Computed values

orthorhombic indium monoselenide (space group Pnnm), with the lattice vectors of InS by DFT (PBEsol) => average nearest-neighbor distance 2.590 angstrom, average Se-site bond length (3 nearest neighbors) 2.653 angstrom
rhombohedral InGaAsSb (space group R3m), uniaxial strain ∥ [11-20]: +1.5%, transverse dimensions constant by DFT (PBEsol) => average nearest-neighbor distance 2.555 angstrom, shortest center-to-vertex distance in the Sb coordination polyhedron 2.652 angstrom, longest Sb–neighbour distance in the first coordination sphere 2.831 angstrom
rhombohedral cadmium zinc gallium oxide CdZn2Ga2O6 (space group R3m), with the lattice vectors of CdZn2In2O6 by DFT (PBEsol) => average nearest-neighbor distance 2.063 angstrom, average distance from the Ga site to its first coordination shell 2.110 angstrom
cubic barium titanium ruthenium oxide Ba2TiRuO6 (space group Fm-3m), +1.5% shear, axes [110] and [001] by DFT (PBE) => average nearest-neighbor distance 2.169 angstrom, shortest center-to-vertex distance in the Ba coordination polyhedron 2.830 angstrom, longest Ba–neighbour distance in the first coordination sphere 2.860 angstrom